Simulation summary

HSE06 run on CdGaAsS (R3m) finished: calculated band gap E_g = 1.41 eV
HSE06 run on ZrPdZn2 (Imm2) finished: calculated band gap E_g = 0.00 eV
HSE06 run on NbVAl2 (I4/mmm) finished: calculated band gap E_g = 0.00 eV
SCAN run on TaNb2Cr2Mo (Cmmm), +2.4% biaxial strain in the (010) plane finished: calculated band gap E_g = 0.00 eV